Calculated properties

amorphous Al2O3 film on amorphous SiO2, Si atom (bonded to 4 O at 1.59 to 1.67 Å; 4.8 Å from the defect's centre; 1.3 Å into the amorphous SiO2 from the interface) at interstitial H (charge +1; 2.3 Å into the amorphous SiO2 from the interface) in a stack by r2SCAN ΔSCF on HSE06 geometries (remark: atoms' shifts narrowly missed their lab check; one small model of the interface; includes a wider rearrangement of the stack; the frozen core made Si's shifts 12% too large in test molecules) => Si 2p chemical shift from the average binding energy in the bulk-like region of the amorphous SiO2 in the absence of the defect 0.54 eV
the aqueous cleavage of the Si-Si bond of Si(OH)3-SiH2SiH3 (a cluster model of silicon) by water, 3 further explicit waters, in pure water, associative path by r2SCAN-D4/SMD//B3LYP-D4 (remark: this method missed its lab check; in ωB97M-V/SMD it lies below a neighboring minimum, so is no barrier from that side) => Gibbs energy of activation Δ‡G for TS1 measured from the isolated reactants (formation of the Si-O bond, 25 °C) 50.6 kJ/mol